Computed values

BaMg<sub>2</sub>Ti<sub>2</sub>O<sub>7</sub> (Imm2), p-type conduction
functional: r2SCAN + spin-orbit coupling
Seebeck coefficient at 300 K (doping 1e+18 per cm³): 659 μV/K
Seebeck coefficient at 300 K (doping 1e+19 per cm³): 461 μV/K
Seebeck coefficient at 300 K (doping 1e+20 per cm³): 265 μV/K
Seebeck coefficient at 300 K (doping 1e+21 per cm³): 85 μV/K

Ag<sub>2</sub>CdGeTe<sub>2</sub>Se<sub>2</sub> (C2), electrons as charge carriers
functional: HSE06 + spin-orbit coupling
Seebeck coefficient at 300 K (doping 1e+18 per cm³): -208 μV/K
Seebeck coefficient at 300 K (doping 1e+19 per cm³): -69 μV/K
Seebeck coefficient at 300 K (doping 1e+20 per cm³): -43 μV/K

double perovskite NaLaMgTeO<sub>6</sub>, p-type conduction
functional: HSE06 + spin-orbit coupling
Seebeck coefficient at 300 K (doping 1e+18 per cm³): 703 μV/K
Seebeck coefficient at 300 K (doping 1e+19 per cm³): 505 μV/K
Seebeck coefficient at 300 K (doping 1e+20 per cm³): 310 μV/K
Seebeck coefficient at 300 K (doping 1e+21 per cm³): 138 μV/K

ZnGaAlTe<sub>2</sub>Se<sub>2</sub> (P1), electrons as charge carriers
functional: r2SCAN + spin-orbit coupling
Seebeck coefficient at 300 K (doping 1e+18 per cm³): -404 μV/K
Seebeck coefficient at 300 K (doping 1e+19 per cm³): -214 μV/K
Seebeck coefficient at 300 K (doping 1e+20 per cm³): -89 μV/K
Seebeck coefficient at 300 K (doping 1e+21 per cm³): -39 μV/K

Ca2ZrTiO6 (P21/c), holes
functional: r2SCAN + spin-orbit coupling
Seebeck coefficient at 300 K (doping 1e+18 per cm³): 742 μV/K
Seebeck coefficient at 300 K (doping 1e+19 per cm³): 544 μV/K
Seebeck coefficient at 300 K (doping 1e+20 per cm³): 354 μV/K
Seebeck coefficient at 300 K (doping 1e+21 per cm³): 192 μV/K

Cu<sub>2</sub>ZrSe<sub>3</sub> (C2/m), electrons as charge carriers
functional: r2SCAN + spin-orbit coupling
remark: The undoped crystal's own electrons and holes change the coefficient by 10 μV/K or more up to 10¹⁸ per cm³ at 600 K and up to 10¹⁹ at 900 K, and the second set's often at heavier doping and lower temperature too. Those values hang on the gap, and on giving electrons and holes the same relaxation time. r2SCAN usually makes a gap too narrow. HSE06 gives these bands a gap of 1.01 eV
Seebeck coefficient at 300 K (doping 1e+18 per cm³): -510 μV/K
Seebeck coefficient at 300 K (doping 1e+19 per cm³): -314 μV/K
Seebeck coefficient at 300 K (doping 1e+20 per cm³): -140 μV/K
Seebeck coefficient at 300 K (doping 1e+21 per cm³): -17 μV/K

MgZrN2 (Pnma), holes
functional: HSE06 + spin-orbit coupling
Seebeck coefficient at 300 K (doping 1e+18 per cm³): 440 μV/K
Seebeck coefficient at 300 K (doping 1e+19 per cm³): 247 μV/K
Seebeck coefficient at 300 K (doping 1e+20 per cm³): 89 μV/K
Seebeck coefficient at 300 K (doping 1e+21 per cm³): 26 μV/K

KNaS<sub>2</sub>O<sub>7</sub> (P-1), p-type conduction
functional: r2SCAN + spin-orbit coupling
remark: The holes are so heavy that they may hop rather than move in bands, which the calculation assumes
Seebeck coefficient at 300 K (doping 1e+18 per cm³): 793 μV/K
Seebeck coefficient at 300 K (doping 1e+19 per cm³): 595 μV/K
Seebeck coefficient at 300 K (doping 1e+20 per cm³): 397 μV/K
Seebeck coefficient at 300 K (doping 1e+21 per cm³): 203 μV/K

AgZn<sub>2</sub>GaS<sub>4</sub> (I-42m), p-type conduction
functional: HSE06 + spin-orbit coupling
Seebeck coefficient at 300 K (doping 1e+18 per cm³): 608 μV/K
Seebeck coefficient at 300 K (doping 1e+19 per cm³): 411 μV/K
Seebeck coefficient at 300 K (doping 1e+20 per cm³): 229 μV/K
Seebeck coefficient at 300 K (doping 1e+21 per cm³): 89 μV/K

TlHCO2 (Pnna), electrons
functional: r2SCAN + spin-orbit coupling
Seebeck coefficient at 300 K (doping 1e+18 per cm³): -484 μV/K
Seebeck coefficient at 300 K (doping 1e+19 per cm³): -291 μV/K
Seebeck coefficient at 300 K (doping 1e+20 per cm³): -136 μV/K
Seebeck coefficient at 300 K (doping 1e+21 per cm³): -49 μV/K

Li<sub>2</sub>W<sub>2</sub>O<sub>7</sub> (P-1), p-type conduction
functional: HSE06 + spin-orbit coupling
remark: The holes are so heavy that they may hop rather than move in bands, which the calculation assumes
Seebeck coefficient at 300 K (doping 1e+18 per cm³): 751 μV/K
Seebeck coefficient at 300 K (doping 1e+19 per cm³): 552 μV/K
Seebeck coefficient at 300 K (doping 1e+20 per cm³): 354 μV/K
Seebeck coefficient at 300 K (doping 1e+21 per cm³): 155 μV/K

MgHg<sub>2</sub>Se<sub>3</sub> (Imm2), p-type conduction
functional: r2SCAN + spin-orbit coupling
remark: The undoped crystal's own electrons and holes change the coefficient by 10 μV/K or more up to 10¹⁸ per cm³ at 600 K and up to 10¹⁹ at 900 K, and the second set's often at heavier doping and lower temperature too. Those values, of which some even have their sign reversed, hang on the gap, and on giving electrons and holes the same relaxation time. r2SCAN usually makes a gap too narrow. HSE06 gives these bands a gap of 0.88 eV
Seebeck coefficient at 300 K (doping 1e+18 per cm³): 481 μV/K
Seebeck coefficient at 300 K (doping 1e+19 per cm³): 292 μV/K
Seebeck coefficient at 300 K (doping 1e+20 per cm³): 143 μV/K
Seebeck coefficient at 300 K (doping 1e+21 per cm³): 54 μV/K

ThCN (C2/m), electrons as charge carriers
functional: HSE06 + spin-orbit coupling
Seebeck coefficient at 300 K (doping 1e+18 per cm³): -662 μV/K
Seebeck coefficient at 300 K (doping 1e+19 per cm³): -463 μV/K
Seebeck coefficient at 300 K (doping 1e+20 per cm³): -264 μV/K
Seebeck coefficient at 300 K (doping 1e+21 per cm³): -71 μV/K

SrGaSbO (P63mc), electrons
functional: HSE06 + spin-orbit coupling
Seebeck coefficient at 300 K (doping 1e+18 per cm³): -524 μV/K
Seebeck coefficient at 300 K (doping 1e+19 per cm³): -328 μV/K
Seebeck coefficient at 300 K (doping 1e+20 per cm³): -149 μV/K
Seebeck coefficient at 300 K (doping 1e+21 per cm³): -44 μV/K

AgRhF4 (P21/c), holes
functional: r2SCAN + spin-orbit coupling
remark: The undoped crystal's own electrons and holes change the coefficient by 10 μV/K or more up to 10¹⁸ per cm³ at 600 K and up to 10¹⁹ at 900 K, and the second set's often at heavier doping and lower temperature too. Those values hang on the gap, and on giving electrons and holes the same relaxation time. r2SCAN usually makes a gap too narrow. HSE06 gives these bands a gap of 2.27 eV
Seebeck coefficient at 300 K (doping 1e+18 per cm³): 630 μV/K
Seebeck coefficient at 300 K (doping 1e+19 per cm³): 432 μV/K
Seebeck coefficient at 300 K (doping 1e+20 per cm³): 239 μV/K
Seebeck coefficient at 300 K (doping 1e+21 per cm³): 84 μV/K

ordered W<sub>0.875</sub>Mo<sub>0.125</sub>Se<sub>2</sub> (P-6m2), electrons as charge carriers
functional: HSE06 + spin-orbit coupling
Seebeck coefficient at 300 K (doping 1e+18 per cm³): -565 μV/K
Seebeck coefficient at 300 K (doping 1e+19 per cm³): -368 μV/K
Seebeck coefficient at 300 K (doping 1e+20 per cm³): -183 μV/K
Seebeck coefficient at 300 K (doping 1e+21 per cm³): -58 μV/K